{"formula": "UIrSi", "sg": "Pnma", "xc": "r2SCAN, with independent particles", "film's extinction coefficient k at 193 nm": 2.08, "film's refractive index n at 193 nm": 1.87, "thickness for an optical density of 3 at 193 nm [nm]": 51}
{"formula": "aluminum monoselenide", "sg": "P63/mmc", "case": "temperature: 300", "xc": "Boltzmann equation in PET-MAD, on a structure that the potential relaxed and DFT didn't", "mean lattice thermal conductivity at 300 K by the Boltzmann equation in a learned potential [W/(m K)]": 28.19, "lattice thermal conductivity in its best direction at 300 K by the Boltzmann equation in a learned potential [W/(m K)]": 41.69, "lattice thermal conductivity in its worst direction at 300 K by the Boltzmann equation in a learned potential [W/(m K)]": 1.17, "ratio of the best direction's lattice thermal conductivity to the worst's at 300 K by the Boltzmann equation in a learned potential": 35.53, "mean lattice thermal conductivity with one isotope of each element at 300 K by the Boltzmann equation in a learned potential [W/(m K)]": 31.39, "mean width of the phonons, as a share of their frequency, at 300 K by the Boltzmann equation in a learned potential [%]": 0.70}
{"formula": "Pb2AsI", "sg": "R-3m", "xc": "r2SCAN+rVV10", "calculated band gap [eV]": 0.00}
{"formula": "BaCd", "sg": "Pm-3m", "case": "(110) face", "xc": "r2SCAN", "work function [eV]": 2.51}